Computed values

Crystal, Case, Method, Remark, Result
H-covered Si(110) with one adatom bound to each topmost Si, "etch step (*Si)(*SiH)2Si• + IF5(g) → (*Si)(*SiH)2SiF + IF4(g) (the dangling bond taking F from IF5), 1.25 nm² surface cell", rev-vdW-DF2//r2SCAN+rVV10, not checked against measurements, adsorption energy E_ads before reaction (negative = exothermic) -0.51 eV; ΔE (separated reactants → separated products) -1.91 eV
OH-functionalized amorphous SiO₂ (4.1 groups/nm²), "reaction O-H* + Si2Cl6 → O-SiCl3* + SiHCl3 (first ligand exchange; SiCl3 = trichlorosilyl), 1.45 nm² supercell", HSE06-D3(BJ)//r2SCAN+rVV10 with a ωB97M-V cluster correction, not checked against measurements; one patch of a glass that a learned potential made, adsorption energy E_ads of the reactant (negative = exothermic) -0.89 eV; ΔE_rxn (separated reactants → separated products) -1.60 eV; E(adsorbed products before desorption) − E(separated reactants) -2.36 eV; desorption energy E_des of the gaseous product 0.76 eV
"H-passivated Ge(100)-(2×1), each dimer atom bonded to one H", "reaction Ge-H* + WF6 → Ge-F* + WHF5 (ligand's swap with surface hydrogen), 1.28 nm² surface cell", r2SCAN+rVV10, not checked against measurements, "E_ads before reaction (negative = bound) -0.35 eV; ΔE_rxn from the separated reactants to the separated products 1.29 eV; energy of reaction from isolated reactants to adsorbed products, before any product desorbs 0.41 eV; E_des of the gaseous product 0.88 eV"